First-principles data

Task: estimate the r2SCAN+U result for orthorhombic CsCrVO3F3 (space group Pnma, #62).
Answer: shear modulus G 44 GPa and Young's modulus E 111 GPa

Q: What does r2SCAN+rVV10 give for cubic pyrochlore Bi2Ti2O7?
A: The B_0 is 195 GPa.

Q: What does r2SCAN meta-GGA give for rhombohedral ScTiH6 (space group R-3m, #166)?
A: The calculated density is 3.32 g/cc, the energy above the convex hull of competing phases is 201 meV/atom, the cohesive energy E_c is 3.15 eV/atom and the Fermi-level density of states is 0.26 per eV per atom.

Task: estimate the r2SCAN+rVV10 result for tetragonal SrZnSbAs (space group I4/mmm, #139).
Answer: B_0 51 GPa

Q: What does r2SCAN meta-GGA give for tetragonal Mg2BiI (space group I-42d, #122)?
A: The B_0 is 24 GPa.

Q: What does r2SCAN meta-GGA give for TaMnCo4 (space group P3m1)?
A: The shear modulus G is 71 GPa and the Young's modulus E is 190 GPa.

Q: What does HSE06+D3 give for tetragonal ZnInGaSnP4 (space group I-4, #82)?
A: The E_form is -0.31 eV/atom.

Q: What does r2SCAN+rVV10 give for monoclinic K6MnZrTiO4F8 (space group C2/m, #12)?
A: The calculated density is 3.33 g/cc, the energy above the convex hull of competing phases is 41 meV/atom and the cohesive energy E_c is 4.96 eV/atom.

Q: What does r2SCAN meta-GGA give for tetragonal WP (space group I4_1md, #109)?
A: The calculated density is 12.32 g/cc, the energy above the convex hull of competing phases is 45 meV/atom, the cohesive energy E_c is 6.06 eV/atom and the Fermi-level density of states is 0.53 per eV per atom.
In experiments on WP (MnP-type, Pnma), the density is 12.3 g/cm³.

Task: estimate the MPB, on r2SCAN with the gap of G0W0@r2SCAN result for zinc-blende AlP (space group F-43m, #216) (gap: G0W0).
Answer: shortest anomalous-dispersion wavelength λ_min of a waveguide 596 nm

Task: estimate the r2SCAN meta-GGA result for cubic Rb4SnO4 (space group P-43n, #218).
Answer: calculated density 4.45 g/cc, energy above the convex hull of competing phases 24 meV/atom and cohesive energy E_c 3.56 eV/atom

Task: estimate the r2SCAN meta-GGA result for tetragonal KBa3Ti2Ta2O12 (space group P-4m2, #115).
Answer: cell volume per atom 13.0 Å³/atom

Task: estimate the r2SCAN meta-GGA result for monoclinic Sc7O2N5 (space group C2/m, #12).
Answer: calculated density 4.40 g/cc, energy above the convex hull of competing phases 0 meV/atom, cohesive energy E_c 6.68 eV/atom and Fermi-level density of states 0.18 per eV per atom

Q: What does Boltzmann equation in the hybrid HSE06 give for monoclinic TiGe7O16 (space group P2/m, #10)?
A: The lattice thermal conductivity anisotropy ratio κ_max/κ_min at 300 K (BTE, HSE06) is 2.05, the κ_L along the lowest-κ_L direction (HSE06, 300 K) is 19.9 W m-1 K-1, the average phonon linewidth-to-frequency ratio at 300 K from the Boltzmann transport equation with HSE06 is 1.21 % and the average lattice thermal conductivity at 300 K from the Boltzmann transport equation (HSE06) is 28.12 W m-1 K-1.

Q: What does r2SCAN meta-GGA give for Na3PO4 (space group Pmn21)?
A: The optical permittivity ε_opt is 2.17, the lowest zone-centre optical mode frequency is 80 cm-1, the highest Γ-point phonon frequency including LO–TO splitting is 1095 cm-1 and the mean polar phonon frequency is 263 cm-1.

Q: What does r2SCAN meta-GGA give for the norbergite-type Al3BO6 (101) surface?
A: The ionization energy is 6.97 eV.